Simulation summary

With DFT (r2SCAN), we obtain for Pd5Se4(001) surface in P2_1/c an E_surf of 0.6 J/m2.

With DFT (r2SCAN), we obtain for the (211) surface of VPt3 in Pm-3m an E_surf of 2.3 J/m2.

With DFT (r2SCAN), we obtain for Ce3Ga(111) surface in Pm-3m an E_surf of 1.0 J/m2.

Calculations on O8Sn3Sr2(31-1) surface in C2/m with DFT (r2SCAN) yield an E_surf of 0.9 J/m2.

With r2SCAN+rVV10, we obtain for AsMnNi6(110) surface in Fm-3m an E_surf of 2.3 J/m2.

With DFT (PBEsol), we obtain for AuInTi6(210) surface in Pm-3 an E_surf of 2.1 J/m2.

Calculations on AlOTi3(100) surface in Pm-3m with DFT (r2SCAN) yield an E_surf of 1.5 J/m2.

Calculations on Ta6TiW5(001) surface in Immm with DFT (r2SCAN) yield an E_surf of 2.9 J/m2.

Calculations on the (121) surface of LiPbInO4 in Imma with DFT (r2SCAN) (remark: may be polar) yield an E_surf of 1.1 J/m2.

Calculations on InLaNi5(10-12) surface in P6_3/mmc with DFT (r2SCAN) yield an E_surf of 1.6 J/m2.

Calculations on the (013) surface of Ag2NiF6 in P21/c with DFT (r2SCAN) yield an E_surf of 0.5 J/m2.

With r2SCAN+rVV10, we obtain for P3TlZn4(0001) surface in R-3m an E_surf of 0.3 J/m2.

Calculations on Mn2PrSi2(104) surface in I4/mmm with DFT (r2SCAN) yield an E_surf of 1.4 J/m2.

With DFT (r2SCAN), we obtain for Co2O4Si(101) surface in Pnma an E_surf of 1.3 J/m2.

Calculations on Hf3O8Sn(10-1) surface in P2 with r2SCAN+rVV10 yield an E_surf of 2.4 J/m2.

Calculations on Ga2NTi6(112) surface in P4/mmm with DFT (r2SCAN) yield an E_surf of 2.0 J/m2.